First-principles data

[r2SCAN] AuTi4N3 (#194): density ρ = 7.85 g cm⁻³, decomposition energy ΔEd (compound minus competing phases) = 23 meV/atom, E_coh per atom = 6.15 eV per atom, density of states at the Fermi level = 0.34 per eV per atom
[r2SCAN] U2AlC (#194): density ρ = 12.11 g cm⁻³, decomposition energy ΔEd (compound minus competing phases) = 205 meV/atom, E_coh per atom = 5.60 eV per atom, density of states at the Fermi level = 0.83 per eV per atom
[HSE06] YMgBePN4 (#82): calculated E_gap = 4.73 eV
[r2SCAN] LaInN2 (#62): enthalpy of formation = -0.81 eV per atom
[r2SCAN] FeTa35N18 (#8): magnetic moment = 0.00 μB per atom
[r2SCAN] Ta16Ru7 (#139): shear modulus G = 99 GPa, elastic modulus (E) = 261 GPa
[r2SCAN] ScZrCo2Si2 (#11): magnetic moment = 0.00 μB per atom
[r2SCAN] Ti6Co7Al16 (#225): density ρ = 4.71 g cm⁻³, decomposition energy ΔEd (compound minus competing phases) = 23 meV/atom, E_coh per atom = 4.58 eV per atom, density of states at the Fermi level = 0.62 per eV per atom